First-principles data

| Crystal | Symmetry | System | Functional | Remark | Result |
|---|---|---|---|---|---|
| monoclinic F2LiMn2N2 | Cm | +1% biaxial strain in the (001) plane | PBE | not the ground state; doubtful: the gap is so narrow that the bands may be inverted | hole effective mass (harmonic mean over directions) 6.361 mₑ |
| monoclinic nickel tungsten oxide | - | - | PBEsol | doubtful | hole effective mass (harmonic mean over directions) 1.671 mₑ |
| Lu2InGaO6 | P-6m2 | - | r2SCAN | - | hole effective mass (harmonic mean over directions) 1.282 mₑ |
| tetragonal Ga5In2N7 | I-4m2 | - | LDA | - | hole effective mass (harmonic mean over directions) 0.278 mₑ |
| rhombohedral InN5Sc4 | R-3m | -1.5% uniaxial strain along [11-20] | PBEsol | doubtful: the gap is so narrow that the bands may be inverted | hole effective mass (harmonic mean over directions) 0.389 mₑ |
| LiBi2NbO6 | Pm | +2% biaxial strain in the (010) plane | PBEsol | - | hole effective mass (harmonic mean over directions) 2.674 mₑ; strain-induced change in total energy 1.257 meV/atom; average in-plane stress (tensile positive) 0.942 GPa |
| KH | Fm-3m | - | AM05 | - | hole effective mass (harmonic mean over directions) 1.114 mₑ |
| orthorhombic AlAs4Ga3 | Amm2 | - | LDA | - | hole effective mass (harmonic mean over directions) 0.105 mₑ |
| orthorhombic O9Sn2Sr3Zr | Cmmm | - | PBEsol | doubtful | hole effective mass (harmonic mean over directions) 1.118 mₑ |
| monoclinic BrGeI2Rb | Cm | +3.6% uniaxial strain along [001], other dimensions held | PBEsol | - | hole effective mass (harmonic mean over directions) 0.145 mₑ; uniaxial stress (tension positive) 0.693 GPa |
| rhombohedral O8Si3Ti | R-3m | -2.25% biaxial strain in the (11-20) plane | PBEsol | - | hole effective mass (harmonic mean over directions) 1.477 mₑ; average in-plane stress (tensile positive) -4.217 GPa |
| rutile GeO2 | P42/mnm | -0.8% uniaxial strain along [100] | PBE | - | hole effective mass (harmonic mean over directions) 1.371 mₑ; strain-induced change in total energy 0.355 meV/atom; uniaxial stress (tension positive) -1.389 GPa |
| triclinic As7Ga5In2 | P1 | - | r2SCAN | - | hole effective mass (harmonic mean over directions) 0.086 mₑ |
| rhombohedral AlGaO3 | R3c | -0.5% biaxial strain in the (0001) plane | LDA | - | hole effective mass (harmonic mean over directions) 1.422 mₑ; strain-induced change in total energy 0.861 meV/atom; average in-plane stress (tensile positive) -2.772 GPa |
| HfSi2O6 | C2 | +1.6% biaxial strain in the (001) plane | SCAN | - | hole effective mass (harmonic mean over directions) 3.576 mₑ; strain-induced change in total energy 1.083 meV/atom; average in-plane stress (tensile positive) 1.049 GPa |
| monoclinic Cd5S4Se4Zn3 | Cm | - | PBEsol | - | hole effective mass (harmonic mean over directions) 0.238 mₑ |